- the gas-phase dissociation TiCl2(NH2)2⁻ → TiCl(NH2)2⁻ + Cl: ωB97M-V//ωB97X-D3(BJ) (remark: not checked against measurements; unsure, as CCSD(T) disagrees; a ground state's spin is unsure) 0 K dissociation energy 5.26 eV
- gas-phase dissociation SnH3(NMe2)⁻ → SnH3⁻ + NMe2: ωB97M-V//ωB97X-D3(BJ) (remark: not checked against measurements; the ion is at best metastable) 0 K dissociation energy 0.45 eV
- the gas-phase dissociation SiCl(OMe)2⁻ → Si(OMe)2 + Cl⁻: ωB97M-V//ωB97X-D3(BJ) (remark: not checked against measurements) 0 K dissociation energy 1.18 eV
- gas-phase dissociation Rh(NMe2)3⁺ → Rh(NMe2)2 + NMe2⁺: ωB97M-V//ωB97X-D3(BJ) (remark: not checked against measurements; a structure keeps a stray imaginary mode; a ground state's spin is unsure; the ion is taken intact, though it has a lower isomer) 0 K dissociation energy 4.25 eV
- gas-phase dissociation nPrSH⁻ (in loosely held pieces) → CH3CH2CHSH⁻ + H, parent molecule: 1-propanethiol: ωB97M-V//ωB97X-D3(BJ) (remark: not checked against measurements; the ion is at best metastable) 0 K dissociation energy 2.71 eV
- gas-phase dissociation Ru(CO)(CNMe)⁺ → Ru(CNMe) + CO⁺, CNMe: methyl isocyanide: ωB97M-V//ωB97X-D3(BJ) (remark: not checked against measurements; unsure, as CCSD(T) disagrees) 0 K dissociation energy 9.80 eV
- the gas-phase dissociation MoCpMe(CO)⁺ → MoMe(CO) + Cp⁺: ωB97M-V//ωB97X-D3(BJ) (remark: not checked against measurements) 0 K dissociation energy 6.00 eV
- the gas-phase dissociation ZrCl3(SMe)⁻ → ZrCl3⁻ + SMe: ωB97M-V//ωB97X-D3(BJ) (remark: not checked against measurements; a ground state's spin is unsure) 0 K dissociation energy 3.67 eV
- Br⁻ + CClBr2 dissociation channel of isolated CClBr3⁻: ωB97M-V//ωB97X-D3(BJ) (remark: not checked against measurements) 0 K dissociation energy 0.43 eV
- gas-phase dissociation AsF5⁺ (in loosely held pieces) → AsF4 + F⁺: ωB97M-V//ωB97X-D3(BJ) (remark: not checked against measurements) 0 K dissociation energy 8.05 eV
- SH neutral loss (Sb(SH)2⁻ → Sb(SH)⁻, gas phase): ωB97M-V//ωB97X-D3(BJ) (remark: not checked against measurements) 0 K dissociation energy 2.84 eV
- SiHClBr⁻ + Br dissociation channel of isolated SiHClBr2⁻: ωB97M-V//ωB97X-D3(BJ) (remark: not checked against measurements) 0 K dissociation energy 2.20 eV
- the gas-phase dissociation As(NMe2)⁻ → As + NMe2⁻: ωB97M-V//ωB97X-D3(BJ) (remark: not checked against measurements) 0 K dissociation energy 2.58 eV
- the gas-phase dissociation Ru(cod)(CO)⁻ → Ru(cod)⁻ + CO, cod: 1,5-cyclooctadiene: ωB97M-V//ωB97X-D3(BJ) (remark: not checked against measurements) 0 K dissociation energy 2.29 eV
- gas-phase fragmentation of NbF2⁺ to F⁺ and neutral NbF: ωB97M-V//ωB97X-D3(BJ) (remark: not checked against measurements) 0 K dissociation energy 16.09 eV
- dissociation of gas-phase CHFClBr⁺ into CFClBr⁺ and H: ωB97M-V//ωB97X-D3(BJ) (remark: not checked against measurements) 0 K dissociation energy 1.44 eV
- gas-phase dissociation ZrCl3(NEt2)⁺ → ZrCl3 + NEt2⁺ (rearranged): ωB97M-V//ωB97X-D3(BJ) (remark: not checked against measurements) 0 K dissociation energy 0.59 eV
- gas-phase dissociation GaMe(tBu)⁺ → GaMe + tBu⁺: ωB97M-V//ωB97X-D3(BJ) (remark: not checked against measurements) 0 K dissociation energy 1.79 eV
- gas-phase dissociation AlCl(NHtBu)⁺ (rearranged) → Al(NHtBu) + Cl⁺: ωB97M-V//ωB97X-D3(BJ) (remark: not checked against measurements) 0 K dissociation energy 9.78 eV
- the gas-phase dissociation BrF4⁻ → BrF3⁻ + F: ωB97M-V//ωB97X-D3(BJ) (remark: not checked against measurements) 0 K dissociation energy 3.06 eV
- gas-phase dissociation TiCpCl⁻ → TiCl⁻ + Cp: ωB97M-V//ωB97X-D3(BJ) (remark: not checked against measurements; a ground state's spin is unsure) 0 K dissociation energy 3.90 eV
- gas-phase dissociation Hf(NH2)2(NMe2)⁻ → Hf(NH2)(NMe2) + NH2⁻: ωB97M-V//ωB97X-D3(BJ) (remark: not checked against measurements) 0 K dissociation energy 3.78 eV
- SiH3 neutral loss (Si3H8⁻ → Si2H5⁻, gas phase): ωB97M-V//ωB97X-D3(BJ) (remark: not checked against measurements; the ion is at best metastable) 0 K dissociation energy 1.21 eV
- the gas-phase dissociation RuH2(CO)4⁻ → RuH(CO)4 + H⁻: ωB97M-V//ωB97X-D3(BJ) (remark: not checked against measurements) 0 K dissociation energy 2.55 eV